compound; space group; system; functional; remark; result; lab value
CuAl2-type Ta2Ni; -; +2% biaxial strain in the (100) plane; r2SCAN; -; calculated band-gap energy 0.00 eV; unstrained Ta2Ni (C16, I4/mcm): band gap 0 eV (a metal, no gap)
CsLiNiF6; No. 149; on the lattice of CsLiPdF6; r2SCAN; without LO-TO splitting; top zone-centre optical mode 647 cm-1; -